DFT results

Formula & Space group & System & Method & Near-Fermi-level density of states (DOS, window half-width ≈ 0.2 eV) [states/eV per atom] & Spin polarization ratio near the Fermi energy [%] & Maximum spin magnetic moment on a single atom [μB] & Orbital moment m$_{orb}$ of the most strongly magnetic element [μB] \\
\hline
MoCu$_3$Co$_2$ & #187 & on the lattice of MoRu3Co2 & LDA & 1.110 & -50.63 & 1.619 & 0.115 \\